Calculated properties

* (101) face of alpha-cristobalite SiO2 carrying 4.9 hydroxyls per square nanometre as single silanols, Si atom (in a molecule with no bond to the surface; bonded to 2 N and 2 C) of intact adsorbed SiMe2(NMe2)2, areal coverage of 0.61 per square nanometer: r²SCAN ΔSCF on r²SCAN+rVV10 geometries (remark: not checked against measurements) Si 2p3/2 CLS w.r.t. Si coordinated to 2 N and 2 C in the free Me2Si(NMe2)2 molecule 0.53 eV, initial-state part of the Si 2p3/2 shift (relative to Si bonded to 2 N and 2 C in gaseous SiMe2(NMe2)2) 1.08 eV, final-state (screening) part of the Si 2p3/2 shift (relative to Si bonded to 2 N and 2 C in gaseous SiMe2(NMe2)2) -0.55 eV